Calculated properties

At the r2SCAN+rVV10 level, ZnGeSe₂ [R3m, No. 160] shows a CBM effective mass of 0.29 m_0.
According to r2SCAN+rVV10, HgSb₂F₁₂ [P-1, No. 2] has a CBM effective mass of 0.74 m_0.
According to DFT-r2SCAN, KAgSeF6 [P312] has a CBM effective mass of 1.90 m_0.
At the r2SCAN+U level, Li₄FeAsO₆ [C2, No. 5] shows a CBM effective mass of 9.40 m_0.
According to r2SCAN+U, NiGaAlO₄ [Imma, No. 74] has a CBM effective mass of 0.35 m_0.
According to r2SCAN+rVV10, C₉H₂₀N₂O₄ [P2₁, No. 4] has a CBM effective mass of 3.70 m_0.
According to DFT-r2SCAN, LiTl₂PdF₆ [I4/mmm, No. 139] has a CBM effective mass of 2.30 m_0.
At the r2SCAN+U level, Sr₂MnTaO₆ [C2/m, No. 12] shows a CBM effective mass of 1.00 m_0.
At the DFT-r2SCAN level, Cd₂OS [Cm, No. 8] shows a CBM effective mass of 0.12 m_0.
At the DFT-r2SCAN level, CaUO4 [R-3m] shows a CBM effective mass of 4.10 m_0.
At the DFT-r2SCAN level, SrAg₂SnS₄ [I222, No. 23] shows a CBM effective mass of 0.32 m_0.
At the DFT-r2SCAN level, WN2 [Fd-3m] shows a CBM effective mass of 0.21 m_0.